Simulation summary

BaMgF4 (Cmc21); r²SCAN; modulus of rigidity 34 GPa; Young's modulus 86 GPa [experiment: shear modulus = 33.18 GPa (orthorhombic, 293 K, Hill average of single-crystal constants, ultrasonic pulse)]
rhombohedral S1 Sb2 Se2 (R-3m, no. 166); r²SCAN; ρ 5.29 g/cm³; signed distance to the hull of all other phases (positive above) 31 meV per atom; cohesive energy per atom 2.88 eV atom⁻¹
Na2MnGeO4 (Pc); HSE06, on the structure from r²SCAN, of the electrons alone, at long wavelengths; birefringence Δn 0.025; n 1.659
cubic Ga5 O12 Sc3 (Ia-3d, no. 230); HSE06+D3; low-frequency dielectric constant 18.7
cubic Bi12 Ge1 O20 (I23, no. 197); r²SCAN (remark: without LO-TO splitting); ω_max(Γ) 709 cm^-1
tetragonal Mn2 Nb1 Ni9 (P4/mmm, no. 123); r²SCAN (remark: the magnetic order is undecided); largest atom-resolved magnetic moment 3.67 μ_B; magnetization 0.95 T; spin polarization ratio at the Fermi energy (absolute value) 18 %; energy by which FM order is favored over the best competing order 0.0 meV per magnetic atom
monoclinic Cd1 Cu2 S1 Si1 Te3 (Cm, no. 8), temperature: 300, mass of: Te, mass: 79.0; Boltzmann equation in r²SCAN, with Te's mass set to 79; r2SCAN Boltzmann-transport lattice thermal conductivity κ_lat at 300 K, averaged over x, y and z, with the mass of one element artificially changed 3.59 W/(m·K); lattice thermal conductivity along the most conductive direction at 300 K (BTE, r2SCAN, atomic mass of one element changed) 4.01 W/(m·K); κ_lat along the lowest-conductivity axis (T = 300 K, BTE, r²SCAN, mass of one atomic species changed) 3.14 W/(m·K); κ_L,max/κ_L,min at 300 K (r²SCAN, BTE, mass of one element modified) 1.28; orientationally averaged lattice thermal conductivity κ_l at 300 K with monoisotopic elements and mass substitution on one species (Peierls–Boltzmann equation, r2SCAN) 3.62 W/(m·K); average phonon linewidth-to-frequency ratio at 300 K from the r2SCAN Boltzmann transport equation with the mass of one element modified 2.75 %
NbVP (Pnma), (001) surface; r²SCAN; surface energy 2.48 J/m2
rhombohedral Np1 O12 Sc6 (R-3, no. 148); r²SCAN; ρ 5.17 g/cm³; signed distance to the hull of all other phases (positive above) -1 meV per atom; cohesive energy per atom 6.99 eV atom⁻¹
tetragonal Ag1 Cu1 Si1 Te4 Zn1 (I-4, no. 82); r²SCAN+rVV10; low-frequency dielectric constant 12.7
triclinic Ce1 Hf3 O8 (P1, no. 1); HSE; calculated E_g (direct) 3.73 eV
tetragonal Bi1 Nb1 Ti2 (P4/mmm, no. 123); r²SCAN; width of the photon-energy range with indefinite permittivity 0.00 eV; chroma 3; color coordinate L* 79; a* (CIE 1976 L*a*b*) -1; b* 2; minimum plasma energy over polarizations 3.42 eV
tetragonal Au5 Sr1 Zn1 (I-4m2, no. 119); r²SCAN; current spin polarization P (majority minus minority) 0.00 %; minimum directional plasma frequency 4.18 eV; intraband plasma frequency maximised over crystal directions 5.04 eV; resistivity × mean free path (ρλ) 17.0 10⁻¹⁶ Ω m²; (ρλ)_min (best transport axis) 15.8 10⁻¹⁶ Ω m²; ρλ along the worst axis 20.3 10⁻¹⁶ Ω m²
hexagonal Ca1 In2 (P63/mmc, no. 194); optB86b-vdW; average volume per atom 26.6 Å^3/atom
rhombohedral Hf7 O16 Sr2 (R-3, no. 148); r²SCAN; ρ 8.92 g/cm³; signed distance to the hull of all other phases (positive above) 4 meV per atom; cohesive energy per atom 7.48 eV atom⁻¹
cubic Al2 Th1 (Fd-3m, no. 227); r²SCAN; net magnetic moment μ 0.00 μB per atom
monoclinic Mg1 Te4 Ti2 (C2/m, no. 12); r²SCAN; ρ 5.64 g/cm³; signed distance to the hull of all other phases (positive above) 19 meV per atom; cohesive energy per atom 3.78 eV atom⁻¹; DOS(E_F) 0.24 per eV per atom
trigonal Mg1 Ni2 Sn2 (P-3m1, no. 164), (0001) face, no spin; r²SCAN; surface energy 0.98 J/m2
rhombohedral K3SbSe4 (potassium tetraselenoantimonate) (R3c, no. 161); r²SCAN; optical dielectric constant calculated with r2SCAN 4.41
Ti4GaN2 (Cmcm), double counting: following, bands: r2scan, kelvin: 600, wavelength: 5000; r²SCAN+DMFT at 600 K with no U on the anions, paramagnetic, from the conductivity under 0.5 eV; ħω_p (DMFT, σ(ω) integrated from 0 to 0.5 eV) 3.76 eV
1T-titanium ditelluride (P-3m1, no. 164); G₀W₀@r²SCAN; τ_e at 2 eV (G₀W₀) 3.1 fs; inelastic mean free path of electrons at 2 eV from one-shot GW 0.8 nm; inelastic mean free path of electrons at 5 eV from one-shot GW 1.7 nm; G0W0 quasiparticle lifetime of holes 2 eV below the Fermi level 7.2 fs; inelastic scattering length of holes at 2 eV in the G0W0 approximation 3.23 nm
rhombohedral C4 Hf3 Nb1 (R-3m, no. 166); r²SCAN; Fermi velocity (RMS average) 6.00 10⁵ m/s; unscreened plasma frequency along a 4.40 eV; plasma frequency ω_p along b 4.40 eV; c-axis plasma frequency 3.89 eV
orthorhombic Ga1 S1 Sc3 (Pnma, no. 62); r²SCAN; ρ 3.96 g/cm³; signed distance to the hull of all other phases (positive above) 25 meV per atom; cohesive energy per atom 4.72 eV atom⁻¹; DOS(E_F) 0.53 per eV per atom
rhombohedral Bi2 Mg1 O6 Sn1 (R3, no. 146); r²SCAN+rVV10; ρ 8.31 g/cm³; signed distance to the hull of all other phases (positive above) 25 meV per atom; cohesive energy per atom 4.60 eV atom⁻¹